Computed values

Q: What does r2SCAN+rVV10 give for Ba5La3S8 in R-3m?
A: The Drude plasma frequency is 3.65 eV, the √⟨v_F²⟩ is 6.77 ×10⁵ m/s, the interconnect figure of merit ρλ is 25.7 ×10⁻¹⁶ Ω m², the ω_p,min is 3.63 eV, the maximum plasma energy ħω_p is 3.67 eV and the resistivity–mean free path product along the best axis is 25.4 ×10⁻¹⁶ Ω m².